formula, space group, case, theory, remark, highest phonon wavenumber at q = 0 (without LO–TO splitting) [cm^-1], expt.
orthorhombic TiSi, "Cmmm, orthorhombic", -, DFT-PBE, without LO-TO splitting, 352, -
cubic MoRu₂Al, "Fm3̄m, cubic", -, r2SCAN+rVV10, without LO-TO splitting, 323, -
orthorhombic InAlAsSb, "Pmm2, orthorhombic", "+1.5% equibiaxial strain in (100), other strain components zero", DFT-PBE, without LO-TO splitting, 306, -
AgCd, Pm-3m, -, PW91, without LO-TO splitting, 141, -
beta-BeO, -, -2% equibiaxial strain in (001), DFT-PBEsol, without LO-TO splitting, 975, "unstrained BeO (bromellite, P63mc): highest zone-centre phonon = 1097 cm⁻¹ (Raman)"
BiOBr, P4/nmm, on the lattice of BiOCl, PBE+D3(BJ), without LO-TO splitting, 455, -
hcp Re, -, -, DFT-PBEsol, without LO-TO splitting, 116, -
cubic ordered In₀.₇₅Ga₀.₂₅Sb, "P4̄3m, cubic", -, revPBE+D3, doubtful; without LO-TO splitting, 189, -
tetragonal TaSbO₅, "I4mm, tetragonal", -, DFT-PBEsol, without LO-TO splitting, 992, -
rhombohedral MgInAlO₄, "R3m, rhombohedral", -, DFT-r2SCAN, without LO-TO splitting, 724, -
hexagonal ordered PdSe₀.₅Te₀.₅, "P6̄m2, hexagonal", +1% equibiaxial strain in (0001), DFT-PBE, without LO-TO splitting, 180, -
orthorhombic AuBiCl₄, "Cmmm, orthorhombic", -, PBE+D3(BJ), without LO-TO splitting, 269, -